Computed values

NiAl(001)/PbZr0.5Ti0.5O3(001)/NiAl(001) capacitor (P4mm film, Ni-terminated electrodes) under short-circuit boundary conditions, 17 cation planes thick, ending in (Zr,Ti)O2, ordered alloy, CsCl-type NiAl strained to fit the film, abrupt single-domain model by r²SCAN+rVV10 (remark: not checked against measurements; carriers spilled into the film in r2SCAN+rVV10, so barriers and fields reflect a pinned band edge, not the interface) → zero-field polarization Pz of the local structure in the middle of the film 73.4 μC cm⁻², mid-film electric displacement 71.1 μC cm⁻²
short-circuited IrO2(100)/Hf0.5Zr0.5O2(001)/IrO2(100) capacitor with a polar Pca2_1 film and O-terminated electrodes, 8 cation planes thick, ordered alloy, rutile IrO2 strained to fit the film, abrupt single-domain model, polarization counted from cubic fluorite, with 1/2 O added and 1/2 H added for each outermost cation at its top interface, polarized away from the top interface by r²SCAN+rVV10 (remark: not checked against measurements) → out-of-plane zero-field polarization of the structure at the film center, relative to cubic fluorite 31.8 μC cm⁻², mid-film electric displacement 26.2 μC cm⁻², out-of-plane strain εzz in the middle of the film (vs. bulk at the same in-plane lattice constants) 0.6 %, mean out-of-plane polar cation–anion displacement δz in the bulk crystal 0.29 Å
a shorted capacitor of polar (Pca21) Hf0.5Zr0.5O2 (001) between O-ended RuO2(100) electrodes, 8 cation planes thick, ordered alloy, rutile RuO2 strained to fit the film, abrupt single-domain model, polarization counted from cubic fluorite, with 1 O added for each outermost cation at its top interface, polarized away from the top interface by r²SCAN+rVV10 (remark: not checked against measurements) → out-of-plane zero-field polarization of the structure at the film center, relative to cubic fluorite 33.5 μC cm⁻², out-of-plane strain εzz in the middle of the film (vs. bulk at the same in-plane lattice constants) 0.5 %, mean out-of-plane polar cation–anion displacement δz in the bulk crystal 0.29 Å
tetragonal P4mm BaTiO3(001) ferroelectric capacitor with Pt(001) electrodes under short-circuit boundary conditions, 25 cation planes thick, ending in BaO, fcc Pt strained to fit the film, abrupt single-domain model by r²SCAN+rVV10 (remark: not checked against measurements) → zero-field polarization Pz of the local structure in the middle of the film 37.3 μC cm⁻², mid-film electric displacement 37.8 μC cm⁻², out-of-plane strain εzz in the middle of the film (vs. bulk at the same in-plane lattice constants) 0.3 %, mean out-of-plane polar cation–anion displacement δz in the bulk crystal 0.14 Å
Pt(111)/Pca2_1-Hf0.5Zr0.5O2(111)/Pt(111) junction in short circuit, 6 cation planes thick, ordered alloy, fcc Pt strained to fit the film, abrupt single-domain model, polarization counted from cubic fluorite, with 1/2 O added and 1/2 H added for each outermost cation at its top interface, polarized toward the top interface by r²SCAN+rVV10 (remark: not checked against measurements; an electrode reconstructed) → out-of-plane zero-field polarization of the structure at the film center, relative to cubic fluorite 36.0 μC cm⁻², mid-film electric displacement 36.8 μC cm⁻², out-of-plane strain εzz in the middle of the film (vs. bulk at the same in-plane lattice constants) -0.3 %
parallel-plate capacitor of wurtzite-type Al0.86Sc0.14N(0001) with both Al(111) plates grounded, 8 cation planes thick, ordered alloy with zigzag chains of the rarer cation, fcc Al strained to fit the film, abrupt single-domain model by r²SCAN+rVV10 (remark: not checked against measurements; an electrode reconstructed) → Pz(mid-film structure) − Pz(layered hexagonal) at zero field 124.0 μC cm⁻², mid-film electric displacement 124.7 μC cm⁻², out-of-plane strain εzz in the middle of the film (vs. bulk at the same in-plane lattice constants) 0.1 %
a shorted capacitor of tetragonal (P4mm) PbTiO3 (001) on SrO-ended SrRuO3(001) and under Pt(001), 17 cation planes thick, ending in TiO2, cubic perovskite SrRuO3 and fcc Pt strained to fit the film, abrupt single-domain model, polarized away from the top interface, reached by spontaneous reversal from the opposite polarity by r²SCAN+rVV10 (remark: not checked against measurements; carriers spilled into the film in r2SCAN+rVV10, so barriers and fields reflect a pinned band edge, not the interface) → zero-field polarization Pz of the local structure in the middle of the film 73.0 μC cm⁻², mid-film electric displacement 71.0 μC cm⁻²
parallel-plate capacitor of wurtzite-type Al0.67Sc0.33N(0001) with both Mo(110) plates grounded, 8 cation planes thick, ordered alloy with zigzag chains of the rarer cation, bcc Mo strained to fit the film, abrupt single-domain model, with 1/3 N removed for each outermost cation at its top interface, polarized away from the top interface by r²SCAN+rVV10 (remark: not checked against measurements) → Pz(mid-film structure) − Pz(layered hexagonal) at zero field 109.7 μC cm⁻², mid-film electric displacement 111.5 μC cm⁻², out-of-plane strain εzz in the middle of the film (vs. bulk at the same in-plane lattice constants) 0.4 %, mean out-of-plane polar cation–anion displacement δz in the bulk crystal 0.50 Å